Computed values

1. an O vacancy near the interface of SiO2 on Si(001) (model 2), 1.4 Å into the amorphous SiO2 from interface 1, total charge 0, reaction: Si-Si + H2O → Si-OH + H-Si: HISS (remark: one path at one site in one model; the reactants have a lower arrangement; not checked against measurements) forward barrier 1.31 eV, reaction energy (final less initial state) -1.17 eV
2. regular Si-O bond near the interface of SiO2 on the polar faces of 4H-SiC, 0.1 Å into the amorphous SiO2 from interface 1, the Si face, (0001), of 4H-SiC against SiO2, total charge 0, reaction: Si-O + H2O → Si-OH + H-O: r2SCAN+rVV10 (remark: one path at one site in one model; the bonds that change differ from those named; more than one step, with one saddle converged; not checked against measurements) forward barrier 5.18 eV, reverse barrier 0.17 eV
3. host O atom near the interface of a-SiO₂ on a-InGaZnO₄ (model 2), 4.4 Å into the amorphous InGaZnO4 from interface 2, total charge +1, reaction: O-H → H on another O, sought towards the channel's middle: HISS (remark: one path at one site in one model; not checked against measurements) forward barrier 0.95 eV, reverse barrier 0.06 eV, reaction energy (final less initial state) 0.89 eV